Computed values

formula & case & functional & remark & Franck–Condon relaxation energy in charge state +1 after a vertical transition from charge state 0 [eV] & mean number of phonons emitted (Huang–Rhys factor) on relaxing in charge state +1 from the charge 0 geometry & effective vibrational quantum ħΩ at charge +1 along the generalized coordinate Q between charge states +1 and 0 [meV] & Franck–Condon relaxation energy in charge state 0 after a vertical transition from charge state +1 [eV] & mean number of phonons emitted (Huang–Rhys factor) on relaxing in charge state 0 from the charge +1 geometry & effective vibrational quantum ħΩ at charge 0 along the generalized coordinate Q between charge states +1 and 0 [meV] \\
\hline
2H-aluminium nitride & missing N atom, total magnetic moment 0 μB for q = +1 and 1 μB for q = 0 & hybrid DFT (HSE06) & such values missed their lab check & 0.96 & 19 & 45 & 0.91 & 17 & 46 \\